With scalar-relativistic r²SCAN, we obtain for a pair of neutral Ca and Mn atoms in vacuum (minimum-energy electronic state among those found) an E(HOMO) at a distance of 1.8 Å of -3.43 eV, an E(HOMO) at a distance of 2 Å of -3.06 eV, an E(HOMO) at a distance of 2.2 Å of -2.73 eV, an E(HOMO) at a distance of 2.4 Å of -3.30 eV, an E(HOMO) at a distance of 2.6 Å of -3.27 eV and an E(HOMO) at a distance of 2.8 Å of -2.96 eV.

With scalar-relativistic r²SCAN, we obtain for an isolated pair of neutral As and Au atoms (lowest electronic state found) an E(HOMO) at a distance of 1.4 Å of -5.35 eV, an E(HOMO) at a distance of 1.5 Å of -5.31 eV, an E(HOMO) at a distance of 1.6 Å of -5.30 eV, an E(HOMO) at a distance of 1.8 Å of -5.36 eV, an E(HOMO) at a distance of 2 Å of -5.50 eV and an E(HOMO) at a distance of 2.2 Å of -5.66 eV.

Calculations on an isolated pair of neutral Na and Hg atoms (lowest electronic state found) with scalar-relativistic r²SCAN yield an E(HOMO) at a distance of 0.25 Å of -2.72 eV, an E(HOMO) at a distance of 0.3 Å of -2.60 eV, an E(HOMO) at a distance of 0.35 Å of -3.64 eV, an E(HOMO) at a distance of 0.4 Å of -4.98 eV, an E(HOMO) at a distance of 0.45 Å of -5.42 eV and an E(HOMO) at a distance of 0.5 Å of -6.14 eV.

With scalar-relativistic r²SCAN, we obtain for a pair of neutral Sc and Lu atoms in vacuum (minimum-energy electronic state among those found) an E(HOMO) at a distance of 0.7 Å of -4.77 eV, an E(HOMO) at a distance of 0.8 Å of -4.46 eV, an E(HOMO) at a distance of 0.9 Å of -4.39 eV, an E(HOMO) at a distance of 1 Å of -3.82 eV, an E(HOMO) at a distance of 1.1 Å of -3.82 eV and an E(HOMO) at a distance of 1.2 Å of -3.62 eV.

With scalar-relativistic r²SCAN, we obtain for a pair of neutral Sn and Au atoms in vacuum (minimum-energy electronic state among those found) an E(HOMO) at a distance of 0.9 Å of -5.71 eV, an E(HOMO) at a distance of 1 Å of -6.01 eV, an E(HOMO) at a distance of 1.1 Å of -5.39 eV, an E(HOMO) at a distance of 1.2 Å of -4.52 eV, an E(HOMO) at a distance of 1.3 Å of -5.29 eV and an E(HOMO) at a distance of 1.4 Å of -4.95 eV.

Calculations on a pair of neutral P and Pd atoms in vacuum (minimum-energy electronic state among those found) with scalar-relativistic r²SCAN yield an E(HOMO) at a distance of 1.2 Å of -5.13 eV, an E(HOMO) at a distance of 1.3 Å of -4.99 eV, an E(HOMO) at a distance of 1.4 Å of -4.92 eV, an E(HOMO) at a distance of 1.5 Å of -4.91 eV, an E(HOMO) at a distance of 1.6 Å of -4.93 eV and an E(HOMO) at a distance of 1.8 Å of -5.01 eV.

Calculations on a pair of neutral Sn and Cs atoms in vacuum (minimum-energy electronic state among those found) with scalar-relativistic r²SCAN yield an E(HOMO) at a distance of 1.4 Å of -3.13 eV, an E(HOMO) at a distance of 1.5 Å of -3.12 eV, an E(HOMO) at a distance of 1.6 Å of -3.10 eV, an E(HOMO) at a distance of 1.8 Å of -3.02 eV, an E(HOMO) at a distance of 2 Å of -2.92 eV and an E(HOMO) at a distance of 2.2 Å of -2.81 eV.

Calculations on a pair of neutral V and Ba atoms in vacuum (minimum-energy electronic state among those found) with scalar-relativistic r²SCAN yield an E(HOMO) at a distance of 1.3 Å of -3.03 eV, an E(HOMO) at a distance of 1.4 Å of -2.65 eV, an E(HOMO) at a distance of 1.5 Å of -2.44 eV, an E(HOMO) at a distance of 1.6 Å of -2.31 eV, an E(HOMO) at a distance of 1.8 Å of -2.77 eV and an E(HOMO) at a distance of 2 Å of -3.19 eV.